Compound; Space group; System; Theory; Remark; Result
ordered Hf0.5Zr0.5O2; Pc; (Sr_{Hf} + La_{Zr}) complex, polar orthorhombic phase, Hf and Zr in alternate (001) planes, charge 0, spin 1/2, about C1 symmetry, nucleus: Sr with 8 O at 2.31 to 3.11 Å, part of the defect, 5.73 Å from the atom with the most spin; hybrid DFT (HSE06); "the defect's images may have set the spin's place; the isotropic part lacks core polarization"; "⁸⁷Sr principal hyperfine coupling constant of smallest magnitude -0.04 MHz; intermediate-magnitude principal value of the ⁸⁷Sr hyperfine tensor 0.05 MHz; ⁸⁷Sr A-tensor principal value A3 (ordered by increasing magnitude) 0.06 MHz"
hafnon (hafnium orthosilicate); -; (V_{Hf} + Ti_{Hf}) complex, -1 charge state, S = 1/2, symmetry close to C1; DD-PBE0 on HSE06 geometries; this charge is never the stable one; "total spin population on the Hf atoms -0.01 electrons; total spin population on the O atoms 1.01 electrons; total spin population on the Si atoms -0.01 electrons; total spin population on the Ti atoms 0.00 electrons"
amorphous ternary oxide containing indium and gallium in a mole ratio of 1 to 5; -; "O atom (of a hydroxyl; neighbours Ga at 1.87 Å (which has 5 O), In at 2.19 Å (6 O); H at 1.040 Å; 1.04 Å from the defect) at interstitial H (charge +1; as a hydroxyl; nearest metals Ga at 2.3 Å, Ga at 2.5 Å, In at 2.5 Å, Ga at 2.6 Å and Ga at 3.0 Å), broadening = 1 eV, energy calibrated to expt. ZnO peak"; LAK with a full core hole on r2SCAN geometries; "not checked against measurements; a learned potential made the glass"; "O K-edge XAS peak cross-section (1st of 4 peaks) 0.95 Mb; O K-edge XAS peak cross-section (peak 2 of 4) 1.05 Mb; absolute height of the 3rd of 4 oxygen K-edge absorption peaks 1.23 Mb; O K-edge XAS peak cross-section (peak 4 of 4) 0.51 Mb"
the reaction CH2CH2NCH2* → CH2CHNCH2* + H* on Al-terminated Ni2Al3(10-11); -; -; harmonic transition-state theory on rev-vdW-DF2; this method missed its lab check on barriers; "log10(k1/s⁻¹), forward step, T = 200 °C 10.1; log10(k1/s⁻¹), forward step, T = 300 °C 10.6; log10(k1/s⁻¹), forward step, T = 400 °C 10.9; log10(k_rev/s⁻¹) at 300 °C, per site at unit coverages 6.8"
aqueous cleavage of the Si-O bond of Si(OH)2F-OH by F⁻ with NH4⁺; -; associative reaction path, 1 M etchant as a preformed complex, 3 added explicit waters; DLPNO-CCSD(T)/CBS//B3LYP-D4 plus ωB97M-V/SMD solvation; this method missed its lab check; "ΔG‡ at 25 °C (maximum rise in G from the reactants or any prior minimum) 50.7 kJ mol⁻¹; log10 of the reaction rate per bond in 1/s from the Eyring equation at 25 °C with the preassociated etchant complex at 1 M 3.9"
amorphous ternary oxide containing indium and gallium in a mole ratio of 1 to 1; -; "O vacancy holding one H (charge 0; as H on metal; the missing O was bonded to 1 In and 2 Ga; nearest metals Ga at 2.0 Å, Ga at 2.3 Å, In at 2.4 Å, In at 2.7 Å and In at 3.5 Å)"; hybrid DFT (HSE06); "not checked against measurements; a learned potential made the glass; a separate and much higher structure than the next lower charge's"; relative energy referenced to the average of the two adjacent charge states (if positive, not stable at any Fermi level) 2.38 eV
gas-phase dissociative electron attachment e⁻ + VO(OEt)3 → V(OEt)3 + O⁻; -; -; B2GP-PLYP-D3(BJ)//ωB97X-D3(BJ); not checked against measurements; minimum energy thermochemically required for the reaction at 0 K 5.65 eV
(2×1) reconstruction of clean Si(001); -; band of the Ge-H stretch of GeH bonded to three Si (one mode per cell) at the reacting site after the step H2O(g) → OH* + H* (at the two atoms of one dimer (bare Si and bare Ge)), simulation cell of 2.4 nm²; r2SCAN+rVV10; the product may have lower forms; "mean internuclear distance r of the bonds taking part in the stretch 1.537 Å; bond-parallel Cartesian force constant k∥ between the two bonded atoms 15.2 eV/Å²"
indium gallium zinc oxide; R3m; Ti_{In} defect, ordered structure, charge state +1, phonon-carrier scattering neglected, defect concentration 1×10²⁰ cm⁻³, directionally averaged; r2SCAN + T-matrix and Boltzmann transport; "this method missed its lab check on dopants that give free carriers; the defect's scattering is probably a little low; the real, disordered material conducts heat much less well; probably a little high, from the phonon mesh"; lattice thermal conductivity reduction at 300 K 11 %
B1 magnesia; -; (V_{Mg} + Ga_{Mg}) complex, charge +1, spin 1, about C2v symmetry, nucleus: Mg with 6 O at 2.01 to 2.23 Å, 2.23 Å from the atom with the most spin, mean of 2 alike; hybrid DFT (HSE06); -; "²⁵Mg nuclear quadrupole coupling constant 6.34 MHz; ηQ 0.07; Voronoi atomic spin population ρ 0.008 electrons; s-orbital spin population in the atom's PAW sphere -0.002 electrons; p-projected spin magnetization within the atom's PAW sphere 0.001 electrons; integrated d spin density inside the atomic PAW sphere 0.003 electrons"
diffusion of the interstitial O along the coincidence interface of Al-terminated θ-CuAl2(001) with two sheets of graphene; -; commensurate 3:20 surface cells, θ = 15°, ε(graphene) = 3.5%, -0.4%; RPBE+D4; "the same calculation in r2SCAN missed its lab check; an idealized interface; its electronic state is unsure; its dispersion energy is unsure"; ΔE_seg (reference: same defect in bulk CuAl2, negative = segregation favored) -0.64 eV
reaction Si2Cl6* → 2 SiCl3* on Ni/Si-terminated NiSi(111) precovered with 0.6 iPr-dad per nm²; -; 1.54 nm² cell, iPr-dad: 1,4-diisopropyl-1,4-diazabutadiene; rev-vdW-DF2; "this method missed its lab check on clean surfaces' barriers; only an estimate, as no saddle converged; the clean surface's cell may differ in width; the clean surface's value is doubtful"; difference in gas-referenced transition-state energy between the covered and clean surfaces (covered − clean) -0.41 eV